Calculations on the 13 O atoms (those within 4 Å of the defect) at an O vacancy (charge 0; the missing O was bonded to 1 Ga and 2 Zn; nearest metals Ga at 1.5 Å, Zn at 1.5 Å, Zn at 2.1 Å, Ga at 3.2 Å and Zn at 3.4 Å) in amorphous Ga-Zn oxide (Ga:Zn = 1:2) with DFT (r2SCAN) (remark: not checked against measurements; a learned potential made the glass) yield an average O 1s XPS binding-energy shift (initial-state approximation, referenced to the same atoms without the defect) of 0.02 eV.
Calculations on the 10 O atoms (those within 4 Å of the defect) at an O vacancy holding one H (charge -1; as H on metal; the missing O was bonded to 2 Ga and 2 Zn; nearest metals Zn at 1.3 Å, Ga at 1.9 Å, Ga at 2.4 Å, Zn at 2.5 Å and Zn at 2.9 Å) in amorphous 1:1:4 indium-gallium-zinc oxide with DFT (r2SCAN) (remark: not checked against measurements; a learned potential made the glass; metals trap two of the electrons, and in HSE06 such forms are almost never as stable as charge +1; without the cell's charged background, about 0.2 eV higher per unit of positive charge) yield an average O 1s XPS binding-energy shift (initial-state approximation, referenced to the same atoms without the defect) of -0.03 eV.
With DFT (r2SCAN), we obtain for the 11 O atoms (those within 4 Å of the defect) at interstitial H (charge -1; as H on metal; nearest metals Zn at 1.6 Å, Ga at 1.7 Å, Ga at 3.1 Å, Zn at 3.2 Å and Zn at 3.4 Å) in amorphous Ga-Zn mixed oxide with a molar Ga-to-Zn ratio of 1:5 (remark: not checked against measurements; a learned potential made the glass; usually not the lowest form at this charge; without the cell's charged background, about 0.2 eV higher per unit of positive charge) an average O 1s XPS binding-energy shift (initial-state approximation, referenced to the same atoms without the defect) of -0.20 eV.
Calculations on the 10 O atoms (those within 4 Å of the defect) at an O vacancy (charge 0; the missing O was bonded to 1 In, 1 Ga and 1 Zn; nearest metals In at 1.3 Å, Ga at 1.7 Å, Zn at 3.2 Å, In at 3.4 Å and Zn at 3.5 Å) in amorphous 1:2:1 indium-gallium-zinc oxide with DFT (r2SCAN) (remark: not checked against measurements; a learned potential made the glass; includes a lasting rearrangement of the glass) yield an average O 1s XPS binding-energy shift (initial-state approximation, referenced to the same atoms without the defect) of 0.02 eV.
Calculations on the 16 O atoms (those within 4 Å of the defect) at an O vacancy holding two H (charge 0; as two H on metals; the missing O was bonded to 2 In and 1 Ga; nearest metals Ga at 2.0 Å, In at 2.0 Å, In at 2.2 Å, Ga at 3.2 Å and Ga at 3.4 Å) in amorphous 3:2:1 indium-gallium-zinc oxide with DFT (r2SCAN) (remark: not checked against measurements; a learned potential made the glass) yield an average O 1s XPS binding-energy shift (initial-state approximation, referenced to the same atoms without the defect) of -0.07 eV.
With DFT (r2SCAN), we obtain for the 14 O atoms (those within 4 Å of the defect) at an O vacancy holding one H (charge +1; as H on metal; the missing O was bonded to 3 Ga; nearest metals Ga at 1.7 Å, Ga at 2.1 Å, Ga at 2.2 Å, Ga at 3.4 Å and Ga at 3.6 Å) in amorphous In-Ga mixed oxide with a molar In-to-Ga ratio of 1:5 (remark: not checked against measurements; a learned potential made the glass; the structure isn't a minimum in HSE06; without the cell's charged background, about 0.2 eV higher per unit of positive charge) an average O 1s XPS binding-energy shift (initial-state approximation, referenced to the same atoms without the defect) of 0.26 eV.
With DFT (r2SCAN), we obtain for the 102 O atoms in amorphous In-Ga-Zn oxide (In:Ga:Zn = 2:3:1) (defect-free, quenched sample 4) (remark: not checked against measurements; a learned potential made the glass) an initial-state O 1s BE shift vs. the overall O mean, averaged over the 3 atoms with 2 In and 1 Zn nearest neighbors of -0.23 eV, an initial-state O 1s BE shift vs. the overall O mean, averaged over the 3 atoms with 3 In and 1 Ga nearest neighbors of -0.20 eV, an initial-state O 1s BE shift vs. the overall O mean, averaged over the 3 atoms with 3 In and 1 Zn nearest neighbors of 0.18 eV, an initial-state O 1s BE shift vs. the overall O mean, averaged over the 22 atoms with 1 In and 2 Ga nearest neighbors of 0.04 eV, an avg. O 1s ΔBE vs. overall mean (initial state, 4 sites bonded to 1 In + 2 Ga + 1 Zn) of 0.37 eV and an avg. O 1s ΔBE vs. overall mean (initial state, 6 sites bonded to 1 In + 1 Ga + 1 Zn) of -0.25 eV.
With DFT (r2SCAN), we obtain for the 12 O atoms (those within 4 Å of the defect) at an O vacancy (charge +2; the missing O was bonded to 3 Ga; nearest metals Ga at 1.8 Å, Ga at 2.0 Å, Ga at 2.4 Å, Ga at 3.2 Å and Ga at 3.2 Å) in amorphous Ga-Zn mixed oxide with a molar Ga-to-Zn ratio of 5:1 (remark: not checked against measurements; a learned potential made the glass; without the cell's charged background, about 0.2 eV higher per unit of positive charge) an average O 1s XPS binding-energy shift (initial-state approximation, referenced to the same atoms without the defect) of 0.08 eV.
Calculations on the 15 O atoms (those within 4 Å of the defect) at an O vacancy holding one H (charge -1; as H on metal; the missing O was bonded to 2 In and 2 Zn; nearest metals Zn at 1.5 Å, In at 1.7 Å, Zn at 2.1 Å, In at 2.5 Å and In at 3.5 Å) in amorphous 2:1:3 indium-gallium-zinc oxide with DFT (r2SCAN) (remark: not checked against measurements; a learned potential made the glass; it may ionize in a larger cell; metals trap two of the electrons, and in HSE06 such forms are almost never as stable as charge +1; without the cell's charged background, about 0.2 eV higher per unit of positive charge) yield an average O 1s XPS binding-energy shift (initial-state approximation, referenced to the same atoms without the defect) of -0.11 eV.
With DFT (r2SCAN), we obtain for the 14 O atoms (those within 4 Å of the defect) at an O vacancy (charge +2; the missing O was bonded to 1 In, 1 Ga and 1 Zn; nearest metals Ga at 1.9 Å, Zn at 2.0 Å, In at 2.6 Å, Ga at 3.3 Å and Ga at 3.3 Å) in amorphous In-Ga-Zn oxide (In:Ga:Zn = 2:1:2) (remark: not checked against measurements; a learned potential made the glass; includes a lasting rearrangement of the glass; without the cell's charged background, about 0.2 eV higher per unit of positive charge) an average O 1s XPS binding-energy shift (initial-state approximation, referenced to the same atoms without the defect) of 0.15 eV.
With DFT (r2SCAN), we obtain for the 12 O atoms (those within 4 Å of the defect) at an O vacancy (charge +2; the missing O was bonded to 2 In and 2 Zn; nearest metals Zn at 2.3 Å, In at 2.3 Å, In at 2.3 Å, Zn at 2.8 Å and Zn at 3.2 Å) in amorphous 1:1:2 indium-gallium-zinc oxide (remark: not checked against measurements; a learned potential made the glass; without the cell's charged background, about 0.2 eV higher per unit of positive charge) an average O 1s XPS binding-energy shift (initial-state approximation, referenced to the same atoms without the defect) of 0.47 eV.
With DFT (r2SCAN), we obtain for the 14 non-hydroxyl O atoms (those within 4 Å of the defect) at interstitial H (charge -1; as a hydroxyl; nearest metals Ga at 2.3 Å, In at 2.4 Å, In at 2.5 Å, In at 2.7 Å and In at 2.8 Å) in amorphous In-Ga oxide (In:Ga = 2:1) (remark: not checked against measurements; a learned potential made the glass; it may ionize in a larger cell; metals trap two of the electrons, and in HSE06 such forms are almost never as stable as charge +1; without the cell's charged background, about 0.2 eV higher per unit of positive charge) an average O 1s XPS binding-energy shift (initial-state approximation, referenced to the same atoms without the defect) of 0.03 eV.
Calculations on the 21 O atoms (those within 4 Å of the defect) at an O vacancy with one H 3.9 Å away (charge -1; as H on metal; the missing O was bonded to 3 Ga; the metals nearest to the vacant site are Ga at 1.3 Å, Ga at 1.5 Å, Zn at 1.8 Å, Zn at 3.2 Å and Zn at 3.3 Å) in amorphous Ga-Zn mixed oxide with a molar Ga-to-Zn ratio of 1:1 with DFT (r2SCAN) (remark: not checked against measurements; a learned potential made the glass; metals trap two of the electrons; without the cell's charged background, about 0.2 eV higher per unit of positive charge) yield an average O 1s XPS binding-energy shift (initial-state approximation, referenced to the same atoms without the defect) of -0.16 eV.
Calculations on the 12 non-hydroxyl O atoms (those within 4 Å of the defect) at interstitial H (charge -1; as a hydroxyl; nearest metals Zn at 2.4 Å, In at 2.6 Å, In at 2.7 Å, In at 3.0 Å and In at 3.3 Å) in amorphous In-Ga-Zn oxide (In:Ga:Zn = 4:1:1) with DFT (r2SCAN) (remark: not checked against measurements; a learned potential made the glass; metals trap two of the electrons, and in HSE06 such forms are almost never as stable as charge +1; includes a lasting rearrangement of the glass; without the cell's charged background, about 0.2 eV higher per unit of positive charge) yield an average O 1s XPS binding-energy shift (initial-state approximation, referenced to the same atoms without the defect) of 0.05 eV.
Calculations on the 11 O atoms (those within 4 Å of the defect) at interstitial H (charge -1; as H on metal; nearest metals Ga at 1.5 Å, In at 2.7 Å, Ga at 2.8 Å, Ga at 3.5 Å and Ga at 3.6 Å) in amorphous In-Ga mixed oxide with a molar In-to-Ga ratio of 1:2 with DFT (r2SCAN) (remark: not checked against measurements; a learned potential made the glass; usually not the lowest form at this charge; includes a lasting rearrangement of the glass; without the cell's charged background, about 0.2 eV higher per unit of positive charge) yield an average O 1s XPS binding-energy shift (initial-state approximation, referenced to the same atoms without the defect) of 0.05 eV.
Calculations on the 15 O atoms (those within 4 Å of the defect) at an O vacancy holding two H (charge 0; as two H on metals; the missing O was bonded to 3 In and 1 Zn; nearest metals In at 2.0 Å, In at 2.1 Å, In at 2.4 Å, Zn at 2.7 Å and In at 3.3 Å) in amorphous In-Zn mixed oxide with a molar In-to-Zn ratio of 2:1 with DFT (r2SCAN) (remark: not checked against measurements; a learned potential made the glass) yield an average O 1s XPS binding-energy shift (initial-state approximation, referenced to the same atoms without the defect) of -0.07 eV.
With DFT (r2SCAN), we obtain for the 16 O atoms (those within 4 Å of the defect) at an O vacancy holding one H (charge -1; as H on metal; the missing O was bonded to 2 Ga; nearest metals Ga at 1.9 Å, Ga at 2.3 Å, Zn at 2.6 Å, Ga at 2.9 Å and Zn at 3.0 Å) in amorphous 1:4:1 indium-gallium-zinc oxide (remark: not checked against measurements; a learned potential made the glass; metals trap two of the electrons, and in HSE06 such forms are almost never as stable as charge +1; without the cell's charged background, about 0.2 eV higher per unit of positive charge) an average O 1s XPS binding-energy shift (initial-state approximation, referenced to the same atoms without the defect) of -0.15 eV.
Calculations on the 17 non-hydroxyl O atoms (those within 4 Å of the defect) at an O vacancy holding two H (charge +2; as one H on metal and a hydroxyl; the missing O was bonded to 1 Ga and 3 Zn; nearest metals Ga at 1.6 Å, Zn at 2.1 Å, Zn at 2.1 Å, Zn at 2.6 Å and In at 3.4 Å) in amorphous In-Ga-Zn oxide (In:Ga:Zn = 1:3:6) with DFT (r2SCAN) (remark: not checked against measurements; a learned potential made the glass; without the cell's charged background, about 0.2 eV higher per unit of positive charge) yield an average O 1s XPS binding-energy shift (initial-state approximation, referenced to the same atoms without the defect) of 0.22 eV.
Calculations on the 27 non-hydroxyl O atoms (those within 4 Å of the defect) at an O vacancy with two H 3.4 and 5.8 Å away (charge +2; as one H on metal and a hydroxyl; the missing O was bonded to 2 Ga and 1 Zn; the metals nearest to the vacant site are Ga at 1.7 Å, Ga at 2.0 Å, Zn at 2.2 Å, Ga at 3.3 Å and Zn at 3.4 Å) in amorphous Ga-Zn mixed oxide with a molar Ga-to-Zn ratio of 2:1 with DFT (r2SCAN) (remark: not checked against measurements; a learned potential made the glass; includes a lasting rearrangement of the glass; without the cell's charged background, about 0.2 eV higher per unit of positive charge) yield an average O 1s XPS binding-energy shift (initial-state approximation, referenced to the same atoms without the defect) of 0.14 eV.
With DFT (r2SCAN), we obtain for the 12 non-hydroxyl O atoms (those within 4 Å of the defect) at interstitial H (charge +1; as a hydroxyl; nearest metals Zn at 2.5 Å, In at 2.5 Å, In at 2.8 Å, In at 2.9 Å and Ga at 2.9 Å) in amorphous 3:1:2 indium-gallium-zinc oxide (remark: not checked against measurements; a learned potential made the glass; without the cell's charged background, about 0.2 eV higher per unit of positive charge) an average O 1s XPS binding-energy shift (initial-state approximation, referenced to the same atoms without the defect) of 0.10 eV.
Calculations on the 13 O atoms (those within 4 Å of the defect) at interstitial H (charge -1; as H on metal; nearest metals Ga at 1.5 Å, Ga at 2.6 Å, Ga at 3.4 Å, Ga at 3.4 Å and Ga at 3.5 Å) in amorphous Ga₂O₃ with DFT (r2SCAN) (remark: not checked against measurements; a learned potential made the glass; usually not the lowest form at this charge; without the cell's charged background, about 0.2 eV higher per unit of positive charge) yield an average O 1s XPS binding-energy shift (initial-state approximation, referenced to the same atoms without the defect) of -0.06 eV.
Calculations on the 17 O atoms (those within 4 Å of the defect) at an O vacancy holding two H (charge 0; as two H on metals; the missing O was bonded to 3 In and 1 Ga; nearest metals Ga at 1.8 Å, In at 2.3 Å, In at 2.4 Å, In at 2.5 Å and In at 3.6 Å) in amorphous 10:1:1 indium-gallium-zinc oxide with DFT (r2SCAN) (remark: not checked against measurements; a learned potential made the glass; includes a lasting rearrangement of the glass) yield an average O 1s XPS binding-energy shift (initial-state approximation, referenced to the same atoms without the defect) of -0.11 eV.
Calculations on the 11 O atoms (those within 4 Å of the defect) at an O vacancy (charge +2; the missing O was bonded to 1 In and 3 Zn; nearest metals Zn at 2.4 Å, Zn at 2.5 Å, Zn at 2.7 Å, Zn at 3.1 Å and In at 3.1 Å) in amorphous In-Zn oxide (In:Zn = 1:5) with DFT (r2SCAN) (remark: not checked against measurements; a learned potential made the glass; includes a lasting rearrangement of the glass; without the cell's charged background, about 0.2 eV higher per unit of positive charge) yield an average O 1s XPS binding-energy shift (initial-state approximation, referenced to the same atoms without the defect) of 0.24 eV.